monoclinic ZrO2(-111) hydroxylated to 4.5 bridged OH groups/nm², Zr atom (in C5H6OZr; bonded to O and 5 C, and to 3 O of the surface) of the adsorbed product of the step (O)2Zr(C5H5)(NMe2)* + H2O → (O)2Zr(C5H5)(OH)* + HNMe2 (earlier: ZrCp(NMe2)3 binds at O-H and loses NMe2 as HNMe2, then the grafted group loses NMe2 as HNMe2 to another O-H), adsorbate coverage of 0.75 per nm²
functional: HSE06 ΔSCF on r2SCAN+rVV10 geometries
remark: its lab check passed, but had no case like this; its calibration, in a metal, may not carry over; the product may have lower forms; less sure for a transition metal in a compound
Zr 3d5/2 core-level binding energy (CLBE, from the surface's pre-adsorption vacuum level, aligned to one measured peak): 185.80 eV